α-ThSi2-type lanthanum disilicide, neutral missing silicon atom, 30-atom simulation cell | r²SCAN | mean outward shift of the defect site's first shell of neighbours: -0.082 Å | largest shift of a host atom: 0.093 Å
ZrS2 in P21/c, (010) surface, 9.5 Å film | GGA-PBEsol | electron affinity: 3.39 eV
CsCNS in Pnma, (100) surface, 7.9 Å film | GGA-PBE | surface energy: 0.11 J/m2
BiSbS3 in P21/m, sheet, 1 layer | DFT-LDA | ionization energy: 6.13 eV
HfW in Pm-3m | MACE-MPA-0 (machine-learned potential) | energy of formation: 0.19 eV/atom
ordered Mg0.375Zn0.625O in Pm, fluorine substituting for oxygen (site 2 of 8), 1 of 16 replaced | SevenNet-0 (machine-learned potential) | substitution energy: 0.33 eV
In2SeS in R3m | PBE+D3(BJ) | computed band gap: 0.50 eV
AuAl in P2_1/m | GGA-PBEsol (remark: doubtful: it includes the strain energy of another functional's geometry) | energy of formation: -0.42 eV/atom; vs observed: AuAl (phase not stated): formation enthalpy = -77.4 kJ/mol (assumed ordered)